Calculated properties

When the reaction Ru(EtCp)2 → C14H17Ru* + H* (by C-H scission; Ru(EtCp)2 = bis(ethylcyclopentadienyl)ruthenium) at a full inhibitor layer of imidazole (bound by imidazole → C3H3N2* + ½ H2; 4.4 per nm²), less one molecule per cell, on clean Ru(0001) surface (1.57 nm² cell) is calculated with rev-vdW-DF2//r²SCAN+rVV10 (remark: not checked against measurements), the transition-state energy (relative to the separated reactants) is -0.06 eV, the activation barrier (from the adsorbed state) is 0.74 eV, the shift of the transition-state energy by the inhibitor (inhibited less uninhibited surface, each at its best site) is 1.78 eV and the reaction energy (from the separated reactants to the adsorbed products) is -0.10 eV.